Calculated properties

When the band of the bend of NH bonded to Al and Hf (mixed with the Al-N stretch of NH2 bonded to Al; the lower in wavenumber of 2 such; one mode per cell) at the reacting site after the step N-H* + HfCl4 → N-HfCl3* + HCl on AlN(10-10) fully covered with Al–NH<sub>2</sub> and N–H groups (one adsorbate per top-layer Al or N) (0.9 nm² cell) is calculated with r2SCAN+rVV10 (remark: not checked against measurements; noisy force constants; the product may have lower forms), the IR intensity per cell from the dynamic dipole normal to the surface is 0.1 km/mol.

We ran ωB97M-V/SMD//B3LYP-D4 on aqueous H<sub>2</sub>O<sub>2</sub> oxidation of the Ge-Si bond in a Ge(OSiH<sub>3</sub>)<sub>2</sub>(SiH<sub>3</sub>)-SiH<sub>3</sub> cluster representing SiGe with a native oxide layer (3 further explicit waters, etchant at 1 mol/L, multistep oxidation) (remark: this method missed its lab check; no saddle was found, so a constrained structure stands in for it) and found that its electronic energy change from the isolated reactants to transition state 2 (Ge-Si bond dissociation) is 17.1 kJ/mol.